| crystal | symmetry | system | method | remark | substitution energy [eV] |
|---|---|---|---|---|---|
| OTeZr | No. 129 | I_Te, 1 in 8 | PET-OMat-S (machine-learned potential) | doubtful: it includes the strain energy of another functional's geometry | -0.26 |
| chalcopyrite-type P2SnZn | - | Ru_Zn, 1 in 8 | HSE06 hybrid DFT | doubtful: it includes the strain energy of another functional's geometry | 1.43 |
| monoclinic Ge2In2O7 | - | Se_In, 1 in 6 | HSE06 hybrid DFT | doubtful: a missing or small moment may come from starting with too little spin, or none | 6.79 |
| GeAs2Te4 | R-3m | Mn substituting for Ge, 1 in 4 | HSE06 hybrid DFT | doubtful: it includes the strain energy of another functional's geometry | -1.20 |
| ScIn2N3 | P-3m1 | Ti substituting for Sc, 1 in 4 | mBEEF | doubtful: it includes the strain energy of another functional's geometry | 1.84 |
| Bi2GeMnS6 | No. 146 | Sb_Bi (site 1 of 2), 1 in 6 | r2SCAN meta-GGA | not the ground state; doubtful: the cells may be in different spin or electronic states, so their differences needn't come from the stated change | -0.43 |
| In3Al2Sb5 | R3m | Si substituting for Al (site 2 of 2), 1 in 8 | DFT-LDA | doubtful: it includes the strain energy of another functional's geometry | 1.32 |
| Hf3Zr4TaN8 | R-3m | Bi substituting for Zr (site 1 of 2), 1 in 8 | HSE06 hybrid DFT | - | 7.50 |
| ScHfN2 | P4/mmm | Bi substituting for Hf, 1 in 8 | MACE-MPA-0 (machine-learned potential) | - | 7.78 |
| HfPtTe8Zr2 | No. 156 | Sb_Te (site 3 of 8), 1 in 32 | rVV10 | - | 1.22 |
| NbRu2Al | Fm-3m | Mg substituting for Al, 1 in 8 | r2SCAN+rVV10 | - | 1.72 |
| AlGa3In2Sb6 | No. 115 | Si_Sb (site 1 of 3), 1 in 12 | BLYP+D3(BJ) | doubtful: it includes the strain energy of another functional's geometry | 0.90 |
| O5SiTiZn | No. 9 | Al_Zn, 1 in 4 | r2SCAN+D3(BJ)-ATM | - | -2.30 |
| PdSr3 | No. 63 | Ca_Sr (14-fold site), 1 in 18 | SCAN+rVV10 | doubtful: it includes the strain energy of another functional's geometry | -0.03 |
| PdTi4 | No. 139 | Nb_Ti (next to 1 Pd and 13 Ti), 1 in 20 | GGA-PBEsol | - | -0.13 |
| AgPd2Zn | No. 225 | Co_Pd, 1 in 16 | HSE06 hybrid DFT | doubtful: the run may have ended in a false, metastable or unconverged electronic or spin state | 1.69 |